First-principles data

formula  symmetry  method  calculated E_g (direct) [eV]
SnPt2S6  P-3m1  PBE+D3(BJ)  1.079